DFT (r2SCAN) predicts that GaTi4Ge3Sb3Te (space group No. 129) has a shear elastic modulus of 74 GPa and an elastic modulus of 178 GPa.
DFT (r2SCAN) gives TaVN (tantalum vanadium nitride) (space group No. 129) a shear elastic modulus of 162 GPa and an elastic modulus of 411 GPa.
DFT (r2SCAN) gives Al2Sr3Si3O12 (space group No. 230) a shear elastic modulus of 96 GPa and an elastic modulus of 241 GPa.
r2SCAN+rVV10 predicts that K2MgTe2 (space group Ibam) has a shear elastic modulus of 8 GPa and an elastic modulus of 20 GPa.